H at the Σ5 (210)[001] symmetric tilt grain boundary in bcc W, interstitial, 1.11 solute atoms per nm² by r2SCAN + Landauer transport (remark: this method missed its lab check on pure metals' clean boundaries; may not be converged) => solute-induced increase in specific grain boundary resistance 0 fΩ m², specific resistance (resistance × area) 1.42 fΩ m², average probability of electron reflection 54.7 %, area-normalised Landauer conductance, G/A 0.3859 ×10¹⁵ S/m²
bare (111) face of Cu2O, Br atom (bonded to Cu of the surface) of reacted HBr (split into Br (on Cu) and H (on O)), surface coverage 0.81 nm⁻² by PBEsol ΔSCF on r2SCAN+rVV10 geometries (remark: its lab check passed, but had no case like this; another termination may be more stable; the surface is metastable, as it has a lower form; includes a rearrangement of the slab; other products may be lower) => binding energy Eb of the bromine 3d5/2 level with respect to the vacuum level of the surface without adsorbates (calibrated to one measured line) 73.63 eV
alpha-quartz SiO2 [P3221], Mg on Si's site next to a vacancy of O, net spin 0 μB at charge 0 and 1 μB at charge -1, in a metastable form at charge -1 by HSE06 => acceptor ionization energy (0/−) 5.50 eV, transition level ε(0/−) measured down from the CBM 2.33 eV
Y diffusion along the coincidence interface of Rh(111) with Al-terminated α-Al2O3(0001), matched at 3:1 surface cells, rotated by 30°, Al2O3 strained by -2.2% and -2.2% by PBEsol (remark: the same calculation in r2SCAN missed its lab check; an idealized interface; the cell's two interfaces act on each other across the thin layer) => relative energy of substitutional Y, referenced to the most stable Y state there 0.01 eV, E(Y_Rh + V_Rh pair) − E(most stable Y state there) 0.00 eV
θ-aluminium oxide, (H_i–Si_Al) defect complex, charge +1, spin 1/2, on the Al site with 4 O at a mean 1.77 Å, about C1 symmetry, nucleus: Al with 6 O at 1.86 to 1.99 Å, 4.0 Å from the atom with the most spin by PBEsol on HSE06 geometries (remark: this charge is never the stable one; the isotropic part lacks core polarization) => ²⁷Al isotropic hyperfine coupling constant 25.2 MHz, b(²⁷Al) = (A∥ − A_iso)/2 1.71 MHz
As_Ga near the Al2O3/cation-terminated In0.5Ga0.5As(001) interface, In0.5Ga0.5As side of interface 1 (upper cation-terminated (001) face, against Al2O3), 0.6 Å deep, coordinated by 2 As + 2 O by HISS (remark: one site in one model; not converged with the cell's size; the same calculation in HSE06 missed its lab check) => effective Hubbard correlation energy U of the defect at charge +1 -0.27 eV, effective Hubbard correlation energy U of the defect at charge 0 1.36 eV, effective Hubbard correlation energy U of the defect at charge -1 0.11 eV
initially bare GaAs(110), after adsorbing 17.7 Cl per nm², 1.35 nm² cell by HSE06//r2SCAN+rVV10 (remark: a rebuilt layer, which a real surface needn't reach; r2SCAN+rVV10 missed its lab check on level shifts) => change in the vacuum level from the unmodified surface, with potentials aligned deep in the slab 1.75 eV
amorphous gallium zinc oxide with an atomic Ga:Zn ratio of 1:1, Zn atom (neighbours O at 2.02, 2.02 and 2.08 Å; H at 1.58 Å; nearest metal Ga at 2.84 Å; 1.58 Å from the defect) at interstitial H (charge -1; as H on metal; nearest metals Zn at 1.6 Å, Zn at 1.8 Å, Ga at 3.1 Å, Ga at 3.2 Å and Zn at 3.3 Å) by LAK on r2SCAN geometries (remark: such values missed their lab check; a learned potential made the glass; usually not the lowest form at this charge) => electric quadrupole interaction constant C_Q(⁶⁷Zn) 35.7 MHz, asymmetry parameter of the nuclear quadrupole interaction 0.51